DFT results

When the (001) surface of SrVO2(PO4) in P21/c (ending in O over Sr) is calculated with DFT (r2SCAN), the computed surface band gap is 2.60 eV.
We ran r2SCAN+rVV10 on the (100) surface of Mg3Hg2Se5 in I-4m2 (ending in Mg3Hg2Se5 over Mg3Hg2Se5) and found that its computed surface band gap is 0.87 eV.
We ran DFT (r2SCAN) on the (103) surface of BaMn2As2 in I4/mmm (ending in Mn over As) and found that its computed surface band gap is 0.59 eV.
We ran DFT (r2SCAN) on a (101)-oriented surface of scheelite-type BiAsO₄ (outermost layer Bi, subsurface O) and found that its computed surface band gap is 3.55 eV.
We ran DFT (r2SCAN) on the (001) surface of Na2PdCl4 in P4/ncc (ending in PdCl4 over 4 Na) and found that its computed surface band gap is 1.27 eV.
When a (11-1)-oriented surface of C₄H₈K₂N₄NiO₁₀ in P2₁/c (outermost layer O (out of CHON), subsurface a half-occupied layer of C₂O₂, H₂O₂, KHO₂N, C, CHN (out of CHON) and KHO) is calculated with r2SCAN+U+rVV10, the computed surface band gap is 2.09 eV.
When a (102)-oriented surface of Gd₃BiO₇ in P-1 (outermost layer 3 O, subsurface 3 O and O) is calculated with DFT (r2SCAN), the computed surface band gap is 1.34 eV.
When a (110)-oriented surface of K₂CuF₄ in Cmce (outermost layer F, subsurface KF) is calculated with DFT (r2SCAN), the computed surface band gap is 1.41 eV.
We ran DFT (r2SCAN) on the (110) surface of Ag2HgSiS4 in Pmn21 (ending in Hg over S) and found that its computed surface band gap is 0.94 eV.
We ran r2SCAN+U on a (20-1)-oriented surface of Ba₂VO(PO₄)₂ in C2/c (outermost layer a half-occupied layer of Ba₂O₂, subsurface OP, 2 O, VO, 2 O, OP, Ba₂O₂ and OP) and found that its computed surface band gap is 2.08 eV.
When a (10-2)-oriented surface of Y₂IrO₆ in P2₁/c (outermost layer O, subsurface O and Y) is calculated with DFT (r2SCAN), the computed surface band gap is 0.66 eV.
We ran DFT (r2SCAN) on the (10-1) surface of BaMo3O10 in P21/c (ending in 2 O over O, Mo, MoO, O, half a plane of O, Ba, O, Mo, 2 O, O, 2 O, O and Mo, pattern: 1 of 2 that end so) and found that its computed surface band gap is 2.34 eV.
When a (120)-oriented surface of Wadsley–Roth Nb₉O₂₁(PO₄) in I-4 (outermost layer O, subsurface O, O, O and O) is calculated with DFT (r2SCAN), the computed surface band gap is 0.00 eV.
We ran DFT (r2SCAN) on a (100)-oriented surface of NaUP₃O₁₁ in P2₁/c (outermost layer 2 O, subsurface O) and found that its computed surface band gap is 1.67 eV.
We ran DFT (r2SCAN) on the (010) surface of IrP3O9 in P-1 (ending in half a plane of O over half a plane of Ir, half a plane of O and O) and found that its computed surface band gap is 0.00 eV.
When a (001)-oriented surface of Sc₂GeO₅ in C2/c (outermost layer GeO, subsurface Sc) is calculated with DFT (r2SCAN), the computed surface band gap is 4.52 eV.
We ran r2SCAN+U on a (111)-oriented surface of Bi₂CoMnO₆ in C2/c (outermost layer O (out of Bi₂O₂), subsurface Bi₂O (out of Bi₂O₂) and O) and found that its computed surface band gap is 1.12 eV.
When a (100)-oriented surface of MgV₂O₆ in Amm2 (outermost layer a half-occupied layer of VO, subsurface 2 O) is calculated with DFT (r2SCAN), the computed surface band gap is 2.17 eV.
When the (101) surface of Pr2Be2GeO7 in P-421m (ending in Pr over 2 O) is calculated with DFT (r2SCAN) (remark: 4f levels left out), the computed surface band gap is 4.31 eV.
When a (102)-oriented surface of Cd₂SeS in I-42d (outermost layer Cd₂SeS, subsurface Cd₂SeS) is calculated with r2SCAN+rVV10, the computed surface band gap is 1.24 eV.
We ran DFT (r2SCAN) on a (100)-oriented surface of PbP₇ in P2₁/c (outermost layer P, subsurface P and Pb) and found that its computed surface band gap is 0.00 eV.
When a (001)-oriented surface of HfGe₂F₈ in C2/m (outermost layer Ge, subsurface F) is calculated with r2SCAN+rVV10, the computed surface band gap is 5.19 eV.
When a (110)-oriented surface of cubic Sr₂Si in Fm-3m (outermost layer Sr₂Si, subsurface Sr₂Si) is calculated with DFT (r2SCAN), the computed surface band gap is 0.35 eV.
We ran r2SCAN+U on the (10-11) surface of FeCrO3 in R-3 (ending in O over Fe) and found that its computed surface band gap is 0.85 eV.
When a (010)-oriented surface of Ba₄MgSi₂N₆ in Fddd (outermost layer N, subsurface Ba₄MgSi₂N₄) is calculated with DFT (r2SCAN), the computed surface band gap is 0.65 eV.
We ran r2SCAN+U on a (001)-oriented surface of Fe₂O₂(TeO₃) in P2₁/c (outermost layer O, subsurface O and Fe) and found that its computed surface band gap is 2.24 eV.
When the (001) surface of NaMn2H2Si3BO11 in P-1 (ending in H (out of NaH) over O, B, O, HO, O, O, Na (out of NaH), Si, Si and O) is calculated with r2SCAN+U, the computed surface band gap is 3.35 eV.
We ran DFT (r2SCAN) on a (100)-oriented surface of IrP₂ in P2₁/c (outermost layer P, subsurface Ir) and found that its computed surface band gap is 0.34 eV.
When a (0001)-oriented surface of InAlVF₆ in P312 (outermost layer a half-occupied layer of In, subsurface 3 F) is calculated with r2SCAN+U, the computed surface band gap is 2.25 eV.
We ran DFT (r2SCAN) on a (110)-oriented surface of Al₂MoO₆ in P4₂/mnm (outermost layer O (out of 3 O), subsurface 2 O (out of 3 O) and Al₄Mo₂O₆) and found that its computed surface band gap is 0.95 eV.
When the (201) surface of Sr2BN2Cl in Pnma (ending in Cl over Sr) is calculated with DFT (r2SCAN), the computed surface band gap is 2.15 eV.
We ran r2SCAN+rVV10 on a (100)-oriented surface of MgCdTe₂ in Pmn2₁ (outermost layer MgCdTe₂, subsurface MgCdTe₂) and found that its computed surface band gap is 2.01 eV.